DFT results

* LaInWO6 (space group P-31c), (10-12) slab, terminated by O over 2 O, from the bulk band edges: hybrid DFT (HSE06) ionization potential 7.9 eV